Simulation summary

- TiN(100) (clean surface), reaction [C4H3S]* + Mo(CO)6 → [C4H3S]Mo(CO)5* + CO at a full inhibitor layer of thiophene (bound by thiophene → C4H3S* + ½ H2; 3.9 per nm²), 1.78 nm² cell, gas at 10 Pa: transition-state theory on rev-vdW-DF2//r2SCAN+rVV10 (remark: not checked against measurements; its electronic state is in doubt; with estimated vibrations) activation energy of the reaction from the adsorbed state, from the local Arrhenius slope at 250 °C 1.17 eV, log10 k<sub>fwd</sub> (k<sub>fwd</sub> in s⁻¹, adsorbed reactant) at 250 °C -0.7
- bare (110) face of copper, reaction MoCl5 → MoCl4* + Cl* at a full inhibitor layer of (dimethylamino)trimethylsilane (bound by SiMe3(NMe2) → SiC5H14N* + ½ H2; 1.9 per nm²), 1.08 nm² cell, gas at 10 Pa: transition-state theory on r2SCAN+rVV10 (remark: not checked against measurements; an unconfirmed saddle; the inhibitors move aside, over an unknown barrier; with estimated vibrations) activation energy of the reaction from the adsorbed state, from the local Arrhenius slope at 400 °C 0.51 eV, log10 of the first-order pre-exponential factor for reaction of the adsorbed species in s⁻¹ at 400 °C 13.2, log10 k<sub>fwd</sub> (k<sub>fwd</sub> in s⁻¹, adsorbed reactant) at 400 °C 9.4, log10(k<sub>rev</sub>/s⁻¹) at 400 °C 7.1, log10 of the gross forward rate per site in s⁻¹ at 400 °C, not corrected for the reverse reaction 4.1
- amorphous HfO<sub>2</sub> film surface with an areal OH density of 6.7/nm², reaction O-H* + HfCl4 → O-HfCl3* + HCl at a full inhibitor layer of 1,2-ethanedithiol (bound by ethanedithiol + OH* → C2H5S2* + H2O; 3.3 per nm²), less one molecule per cell,, 1.19 nm² cell, gas at 10 Pa: transition-state theory on rev-vdW-DF2//r2SCAN+rVV10 (remark: not checked against measurements; an unconfirmed saddle; one patch of a glass that a learned potential made; with estimated vibrations) activation energy of the reaction from the adsorbed state, from the local Arrhenius slope at 250 °C 0.86 eV, log10 k<sub>fwd</sub> (k<sub>fwd</sub> in s⁻¹, adsorbed reactant) at 250 °C 4.8, log10 of the reactive sticking probability at 250 °C -2.4
- ZnO(0001) (wurtzite, hydroxylated, bridging OH 5.6/nm²), reaction MoCl5 → MoCl3* + Cl* + Cl* (in which further bonds part too), 1.08 nm² cell, gas at 10 Pa: transition-state theory on rev-vdW-DF2//r2SCAN+rVV10 (remark: this method missed its lab check on sticking probabilities; a lower path may exist; includes a rearrangement of the surface; other bonds change too; the polar slab has an unscreened field) activation energy of the reaction from the adsorbed state, from the local Arrhenius slope at 250 °C 0.58 eV, log10 k<sub>fwd</sub> (k<sub>fwd</sub> in s⁻¹, adsorbed reactant) at 250 °C 7.6
- bare (0001) face of ruthenium, reaction [C8H17O3P]H* + RuO4 → [C8H17O3P]ORuO2(OH)* at a full inhibitor layer of octylphosphonic acid (bound by OctPO3H2 → PC8H18O3* + ½ H2; 5.7 per nm²), 1.57 nm² cell, gas at 10 Pa: transition-state theory on r2SCAN+rVV10 (remark: not checked against measurements; with estimated vibrations) activation energy of the reaction from the adsorbed state, from the local Arrhenius slope at 250 °C 1.32 eV, log10 of the first-order pre-exponential factor for reaction of the adsorbed species in s⁻¹ at 250 °C 10.9, log10 k<sub>fwd</sub> (k<sub>fwd</sub> in s⁻¹, adsorbed reactant) at 250 °C -1.9, log10(k<sub>rev</sub>/s⁻¹) at 250 °C -5.9, log10 of the reactive sticking probability at 250 °C -9.3
- amorphous SiO2 with 4.1 OH per nm², reaction O-H* + HfCl4 → O-HfCl3* + HCl at a full inhibitor layer of (dimethylamino)dimethyl(octyl)silane (bound by SiMe2(nOct)(NMe2) + H* → SiC10H23* + C2H7N; 2.8 per nm²), 1.45 nm² cell, gas at 10 Pa: transition-state theory on optB88-vdW//r2SCAN+rVV10 (remark: not checked against measurements; one patch of a glass that a learned potential made; the slab has a lower form; with estimated vibrations) activation energy of the reaction from the adsorbed state, from the local Arrhenius slope at 250 °C 2.32 eV, log10 k<sub>fwd</sub> (k<sub>fwd</sub> in s⁻¹, adsorbed reactant) at 250 °C -10.8, log10(k<sub>rev</sub>/s⁻¹) at 250 °C 12.0, log10 of the reactive sticking probability at 250 °C -20.4
- bare (110) face of tungsten, reaction Hf(NMe2)4 → C8H23HfN4* + H* (by C-H scission; Hf(NMe2)4 = tetrakis(dimethylamido)hafnium) at a full inhibitor layer of CF3C2H4SH (bound by CF3C2H4SH → C3H4SF3* + ½ H2; 6.1 per nm²), less one molecule per cell,, 1.48 nm² cell, gas at 10 Pa: transition-state theory on rev-vdW-DF2//r2SCAN+rVV10 (remark: not checked against measurements; the reference layer relaxed to a lower form; with estimated vibrations) activation energy of the reaction from the adsorbed state, from the local Arrhenius slope at 250 °C 2.56 eV, log10 k<sub>fwd</sub> (k<sub>fwd</sub> in s⁻¹, adsorbed reactant) at 250 °C -16.2, log10(k<sub>rev</sub>/s⁻¹) at 250 °C -3.1, log10 of the reactive sticking probability at 250 °C -31.6
- amorphous TiO<sub>2</sub> film surface with an areal OH density of 4.1/nm², reaction O-H* + TiCl4 → O-TiCl3* + HCl at a full inhibitor layer of acetylacetone (enol) (bound by Hacac + OH* → C5H7O2* + H2O; 2.0 per nm²), 1.46 nm² cell, gas at 10 Pa: transition-state theory on r2SCAN+rVV10 (remark: not checked against measurements; from a constrained structure, not a true saddle; one patch of a glass that a learned potential made; the products lie above the transition state; with estimated vibrations) activation energy of the reaction from the adsorbed state, from the local Arrhenius slope at 250 °C 0.43 eV, log10 of the first-order pre-exponential factor for reaction of the adsorbed species in s⁻¹ at 250 °C 13.1, log10 k<sub>fwd</sub> (k<sub>fwd</sub> in s⁻¹, adsorbed reactant) at 250 °C 9.0, log10 of the reactive sticking probability at 250 °C -0.1
- amorphous WO3 with 4.1 OH per nm² (a model of tungsten's native oxide), carrying the product of O-H* + RuCp2 → O-Ru(C5H5)* + CpH, reaction Ru(C5H5)* + H2 → RuH* + CpH, 1.46 nm² cell, gas at 10 Pa: transition-state theory on optB88-vdW//r2SCAN+rVV10 (remark: not checked against measurements; one patch of a glass that a learned potential made; the precursor's own reaction is doubtful; with estimated vibrations) activation energy of the reaction from the adsorbed state, from the local Arrhenius slope at 250 °C 1.11 eV, log10 k<sub>fwd</sub> (k<sub>fwd</sub> in s⁻¹, adsorbed reactant) at 250 °C -0.9, log10(k<sub>rev</sub>/s⁻¹) at 250 °C 5.9, Arrhenius activation energy for product desorption into the gas phase at 250 °C 3.11 eV, 250 °C desorption rate constant of the gaseous product, as log10(k/s⁻¹) -11.7, log10 of the gross forward rate per site in s⁻¹ at 250 °C, not corrected for the reverse reaction -7.6
- a-Si<sub>3</sub>N<sub>4</sub> with 4.3 NH<sub>2</sub>/nm² and 4.3 NH/nm², reaction N-H* + Ru(tmm)(CO)3 → N-Ru(CO)3(tmm·H)* (Ru(tmm)(CO)3 = tricarbonyl(trimethylenemethane)ruthenium) at a full inhibitor layer of pinacolborane (bound by HBpin + H* → BC6H12O2* + H2; 1.7 per nm²), less one molecule per cell,, 1.16 nm² cell, gas at 10 Pa: transition-state theory on r2SCAN+rVV10 (remark: not checked against measurements; its edge-sharing tetrahedra may be unusually reactive; one patch of a glass that a learned potential made; the slab has a lower form; with estimated vibrations) activation energy of the reaction from the adsorbed state, from the local Arrhenius slope at 250 °C 1.09 eV, log10 of the first-order pre-exponential factor for reaction of the adsorbed species in s⁻¹ at 250 °C 13.2, log10 k<sub>fwd</sub> (k<sub>fwd</sub> in s⁻¹, adsorbed reactant) at 250 °C 2.7, log10(k<sub>rev</sub>/s⁻¹) at 250 °C 7.7, log10 of the gross forward rate per site in s⁻¹ at 250 °C, not corrected for the reverse reaction -4.2
- Si(100)-(2×1), with one H on each dimer atom, carrying the product of Si-H* + Ru(cymene)(chd) → Si-Ru(cymene)(chd·H)*, reaction Ru(cymene)(chd·H)* + H2 → RuH(cymene)* + chd·H2, 1.18 nm² cell, gas at 10 Pa: transition-state theory on r2SCAN+rVV10 (remark: not checked against measurements; a lower path may exist; the precursor's own reaction is doubtful; the saddle may be that of another motion) activation energy of the reaction from the adsorbed state, from the local Arrhenius slope at 250 °C 1.03 eV, log10 of the first-order pre-exponential factor for reaction of the adsorbed species in s⁻¹ at 250 °C 12.2, log10 k<sub>fwd</sub> (k<sub>fwd</sub> in s⁻¹, adsorbed reactant) at 250 °C 2.3, log10(k<sub>rev</sub>/s⁻¹) at 250 °C 3.4, log10 of the reactive sticking probability at 250 °C -9.9
- bare (0001) face of cobalt, reaction CoCp(CO)2 → Co(C5H5)(CO)* + CO* (CoCp(CO)2 = dicarbonyl(cyclopentadienyl)cobalt) at a full inhibitor layer of acetylacetone (enol) (bound by Hacac → C5H7O2* + ½ H2; 2.7 per nm²), less one molecule per cell,, 1.47 nm² cell, gas at 10 Pa: transition-state theory on optB88-vdW//r2SCAN+rVV10 (remark: not checked against measurements; from a constrained structure, not a true saddle; with estimated vibrations) activation energy of the reaction from the adsorbed state, from the local Arrhenius slope at 250 °C 0.40 eV, log10 k<sub>fwd</sub> (k<sub>fwd</sub> in s⁻¹, adsorbed reactant) at 250 °C 9.2, log10 of the gross forward rate per site in s⁻¹ at 250 °C, not corrected for the reverse reaction 4.2